Computed values

Formula; Symmetry; Case; Theory; Remark; Result
amorphous InGaZnO4 with 6.9 OH/nm²; -; "reaction O-H* + Si2Cl6 → O-Si(SiCl3)Cl2* + HCl (first ligand exchange; SiCl3 = trichlorosilyl), 1.16 nm² surface cell"; transition-state theory on r2SCAN+rVV10; "this method missed its lab check on barriers; a barrierless path may exist; a higher saddle may lie on the way; a lower path may exist; a more strongly bound state lies off this path; one patch of a glass that a learned potential made"; "log10 of the rate constant in s⁻¹ from the adsorbed state at 100 °C 2.1; log10 of the rate constant in s⁻¹ from the adsorbed state at 200 °C 4.4; log10 of the rate constant in s⁻¹ from the adsorbed state at 300 °C 5.9; log10 of the rate constant in s⁻¹ from the adsorbed state at 400 °C 7.0"
the aqueous oxidation of the Si-Ge bond of Si(OH)3-Ge(SiH3)3 (a cluster model of SiGe) by HO2⁻; -; 3 further explicit waters, etchant at 1 mol/L, multistep oxidation; PBE0-D3(BJ)/SMD//B3LYP-D4; "this method missed its lab check; another path, with a much lower barrier, may be taken instead; ωB97M-V's barriers for Ge and SiGe are far above those from measured etch rates"; "activation free energy at 25 °C (largest rise from the reactants or any earlier minimum) 41.4 kJ/mol; log₁₀(k_TST/s⁻¹) per bond (25 °C, [etchant] = 1 M) 5.5"
reaction cyclo[CH2CH2CH2CHCHCH]* → chd* + H* on Si/Ti-terminated C54-TiSi2(131) (axes a < b < c); -; chd: 1,3-cyclohexadiene; optB88-vdW//rev-vdW-DF2; the same calculation in rev-vdW-DF2 missed its lab check; Ea from the adsorbed reactant 0.49 eV
MoP; P-6m2, No. 187; sodium impurity atoms dissolved, Δμi ≤ 0 and vacancy E_f ≥ 0 as the only bounds on the rich limits, no limits from other compounds; RPBE on r2SCAN geometries; "the same calculation in r2SCAN missed its lab check; this route is in doubt"; "Q (V_Mo mechanism, equilibrium, Mo-rich, from the most stable site) 5.58 eV; equilibrium activation energy Q for diffusion via Mo vacancies in the P-rich limit, measured from its lowest-energy site 4.32 eV"
amorphous Ga-Zn oxide (Ga:Zn = 1:2); -; "O atom (bonded to 4 Zn; 3.81 Å from the defect) at an O vacancy holding two H (charge +2; as one H on metal and a hydroxyl; the missing O was bonded to 4 Zn; nearest metals Zn at 1.8 Å, Zn at 1.9 Å, Zn at 2.1 Å, Zn at 2.4 Å and Zn at 3.4 Å)"; HSE06 on r2SCAN geometries; "such values missed their lab check; a learned potential made the glass"; C_Q (e²qQ/h) of ¹⁷O -1.26 MHz
CaF2; Fm-3m, No. 225; lanthanum substitutional on calcium, net magnetization 1 μB (q = 0), 0 μB (q = -1), metastable geometry for q = 0; DFT-HSE06; such energies were too low in their lab check; "vertical excitation energy from the defect level to the CBM, initial charge state -1 2.27 eV; Eem^vert (h⁺ capture, initial q = -1) 7.18 eV"
dissociation of adsorbed Al(C2H5)2(acac) into adsorbed Al(C2H5)2 and adsorbed acac on Al/Ru-terminated RuAl(110); -; acac: acetylacetonate; harmonic transition-state theory on rev-vdW-DF2; this method missed its lab check on barriers; "log10(k1/s⁻¹), forward step, T = 200 °C 6.7; log10(k1/s⁻¹), forward step, T = 300 °C 7.9; log10(k1/s⁻¹), forward step, T = 400 °C 8.8; log10 of the reverse rate coefficient in s⁻¹ per surface site at 300 °C, for unit coverages of the reacting species 12.3; log10 of the reaction probability per incident gas molecule at 300 °C 0.0"
bare Rh(111); -; band of the Mo-F stretch of F bonded to Mo (one mode per cell) at the reacting site after the step MoF6 → MoF5* + F*, 1.0 nm² cell; r2SCAN+rVV10; "such values missed their lab check in r2SCAN+rVV10; the product may have lower forms"; harmonic vibrational frequency 687 cm⁻¹
low quartz (SiO2); -; zirconium substitutional on silicon complexed with an interstitial copper atom, charge +2, spin 1/2, about C1 symmetry, nucleus: Si with 4 O at 1.59 to 1.66 Å, 2.82 Å from the atom with the most spin; r2SCAN on HSE06 geometries; the isotropic part lacks core polarization; "isotropic ²⁹Si hyperfine parameter A_iso 4.15 MHz; ²⁹Si anisotropic hyperfine parameter b (with A∥ = a + 2b) -0.50 MHz"
LaF3(0001) surface; -; "ligand transfer F* + AlCl(CH3)2 → CH3* + AlFCl(CH3), which hands CH3 to a top La atom (originally bonded to 9 F; already with 2 CH3 in place of as many F), 1.33 nm² surface cell"; r2SCAN+rVV10; "this method missed its lab check on barriers; a higher saddle may lie on the way; the ligand ends on another atom"; Ea,overall (largest rise from any state to a later one, incl. desorption) 2.90 eV
InF3(01-12) surface; -; "ligand transfer F* + TiCl4 → Cl* + TiFCl3, which hands Cl to a top In atom (originally bonded to 6 F; already with 2 Cl in place of as many F), 1.17 nm² surface cell"; rev-vdW-DF2//r2SCAN+rVV10; "r2SCAN+rVV10 missed its lab check on barriers; a higher saddle may lie on the way; a lower path may exist; no saddle was found; the ligand ends on another atom"; Ea,overall (largest rise from any state to a later one, incl. desorption) 1.25 eV
β-Ga2O3; C2/m, No. 12; lithium substitutional on gallium complexed with an interstitial hydrogen atom, charge 0, at a 4-fold site of Ga, C1 symmetry, atom: the defect's H, with 1 O as neighbours; DFT-r2SCAN; a nearby empty level may soften the modes too much; "largest eigenvalue of the on-site force-constant matrix (all other atoms held fixed) 46.9 eV/Å²; second-largest eigenvalue of the single-atom Hessian (all other atoms frozen) 2.47 eV/Å²; on-site force constant along the softest direction (all other atoms fixed) 1.76 eV/Å²"
SiO2 on relaxed Si0.25Ge0.75(001); -; "Ge atom (bonded to 2 Si at 2.42 to 2.48 Å and 1 Ge at 2.51 Å; 0.0 Å from the defect's centre; 0.9 Å into the Si0.25Ge0.75 from the interface) at a Ge dangling bond (backed by two Si and one Ge) (charge -1; 0.9 Å into the Si0.25Ge0.75 from the interface) in a stack"; HSE06 ΔSCF; "atoms' shifts narrowly missed their lab check; one small model of the interface; the alloy is an ordered stand-in"; Ge 2p chemical shift relative to the same atom in the absence of the defect -1.28 eV
solid Ca(C14H23)2(thf) (C14H23 has SMILES CC(C)c1cc(C(C)C)c(C(C)C)[cH-]1); -; molecular crystal, space group C2/c, Z = 2 in the primitive cell, hypothetical structure based on the Sr analogue; PBE0-D4//rev-vdW-DF2; "the same calculation in rev-vdW-DF2 missed its lab check on differences between like compounds; melting and decomposition are ignored; this method overstates metal-organics' vapor pressures, on average over tenfold"; "log10(p_vap/Pa) at 25 °C -5.5; log10(p_vap/Pa) at 200 °C 3.5; log10(p_vap/Pa) at 250 °C 4.9; log10(p_vap/Pa) at 300 °C 6.1; sublimation temperature at 1 Torr vapor pressure 434 K"
Co adatom at a close-packed Ni(100) step; -; -; transition-state theory on RPBE; the same calculation in r2SCAN+rVV10 missed its lab check on barriers; "hop frequency per pathway for crossing the descending step at 25 °C 5.9e-05 s⁻¹; hop frequency per pathway for crossing the descending step at 100 °C 0.14 s⁻¹; hop frequency per pathway for crossing the descending step at 250 °C 1000 s⁻¹; hop frequency per pathway for crossing the descending step at 400 °C 140000 s⁻¹"
reaction Al(C2H5)3* → Al(C2H5)2* + C2H5* on Al-terminated γ-TiAl(110) precovered with 3.7 N(CH3)2 per nm²; -; surface cell area 1.37 nm²; RPBE//rev-vdW-DF2; "the barrier may be far too high, as the path may not begin at the reactant's lowest pose; the layer rearranges into a higher form than its reference, and a lower one may exist; getting through the layer probably has a higher barrier; it binds differently on the clean surface"; transition-state destabilization relative to the clean surface, both energies referenced to the gas (positive = less stable) 1.99 eV
O at an interstitial site near the interface between (11-20)-oriented 4H-SiC and its SiO2 overlayer; -; 0.8 Å from interface 1 in a-SiO2, bonded to 2 Si for q = 0 and to 2 Si for q = -2; TASK; "one site in one model; includes a wider rearrangement of the stack; its rebonding leaves an atom further out short of a bond; the defect moves or rebonds away from this site; not converged with the cell's size; its depth differs with its charge; the same calculation in HSE06 missed its lab check"; defect effective U parameter centered on charge state -1 0.77 eV
initially bare 4H-SiC(11-20), after adsorbing 18.6 H per nm²; -; removal of one surface atom as SiH4(g), 1.07 nm² cell; r2SCAN+rVV10; "not checked against measurements; a rebuilt layer, which a real surface needn't reach; an upper bound"; E_rem, lowest value among the sites found, any ligands sourced from the surface 3.15 eV
reaction Hf(CH3)2Cp2* + H* → Hf(CH3)Cp2* + CH4* on Si-terminated HfSi(210) (axes b < c < a); -; -; harmonic transition-state theory on rev-vdW-DF2; "this method missed its lab check on barriers; the saddle is only one stage's, and another may be higher; DFT didn't follow the whole path"; "log10 k_fwd (s⁻¹ per site, unit coverages) at 200 °C -2.6; log10 k_fwd (s⁻¹ per site, unit coverages) at 300 °C 0.2; log10 k_fwd (s⁻¹ per site, unit coverages) at 400 °C 2.1; log10 of the reverse rate coefficient in s⁻¹ per surface site at 300 °C, for unit coverages of the reacting species -7.8"
rutile TiO2; -; fluorine substitutional on oxygen complexed with a fluorine substitutional on oxygen, charge +1, spin 1/2, about C1 symmetry, nucleus: Ti with 6 O at 2.01 to 2.04 Å, with the most spin; DFT-HSE06; "hardly checked against measurements for such a metal; this charge is never the stable one; the orbital term is left out, and may be large"; A_dip(⁴⁷Ti) (A∥ = A_iso + 2A_dip) 13.2 MHz
YAl3N4; Cm, No. 8; potassium substitutional on yttrium, atomically ordered alloy; DFT-r2SCAN; "the spin is unsure; this charge state isn't settled"; "on-site magnetic moment of K in the +3 charge state, integrated over the PAW sphere 0.03 μ_B; on-site magnetic moment of K in the +1 charge state, integrated over the PAW sphere 0.07 μ_B; on-site magnetic moment of K in the 0 charge state, integrated over the PAW sphere 0.13 μ_B; on-site magnetic moment of K in the -1 charge state, integrated over the PAW sphere 0.07 μ_B"
rutile GeO2; -; silicon substitutional on germanium complexed with a vacancy on the germanium sublattice, charge -2, spin 1, about C1 symmetry, nucleus: O with 2 Ge at 1.77 to 1.78 Å, 2.91 Å from the atom with the most spin; PBEsol on HSE06 geometries; the sign means little, as η is near 1; eQV_zz/h at the ¹⁷O nucleus -5.96 MHz
the reaction SiH3Cl* → SiH2Cl* + H* on Si-terminated MnP-type RhSi(011) (axes b < a < c) precovered with 4.4 CH2CHCH2 per nm²; -; 1.58 nm² cell; RPBE//rev-vdW-DF2; "an adsorbed state may be short-lived; the layer rearranges into a higher form than its reference, and a lower one may exist; DFT didn't follow the whole path; the reactant is unbound in this method, so this means little"; Ea from the adsorbed reactant 1.41 eV
a-InGaZnO (In:Ga:Zn = 2:3:1); -; "In atom (bonded to 6 O; to 5 O without the defect; 2.86 Å from the defect) at interstitial H (charge -1; as a hydroxyl; nearest metals Ga at 2.4 Å, Ga at 2.8 Å, Zn at 2.8 Å, In at 2.9 Å and In at 3.1 Å)"; LAK on r2SCAN geometries; "such values missed their lab check, which had only other elements; a learned potential made the glass; it may ionize in a larger cell; metals trap two of the electrons, and in HSE06 such forms are almost never as stable as charge +1; includes a lasting rearrangement of the glass"; QCC C_Q for In-115 82 MHz